We ran r²SCAN on tantalum solute at the Σ11[1-10](113) symmetrical tilt grain boundary in face-centered cubic rhodium (most open Rh substitutional site, solute coverage 1/0.84 nm⁻²) (remark: this method missed its lab check) and found that its segregation energy from a substitutional site in bulk Rh (negative if bound) is 0.00 eV. When F segregated to the coincidence interface between Rh(111) and TiN(001) (on the most open Rh position, 1 solute per 1.00 nm², 16:11 surface-cell ratio, 4.3° in-plane rotation, TiN under 2.4% and -0.8% strain) is calculated with r²SCAN (remark: not checked against measurements; an idealized interface, with no sites tried inside the TiN; the solute relaxes over 1 Å off that site), the segregation energy from a substitutional site in bulk Rh (negative if bound) is -0.63 eV.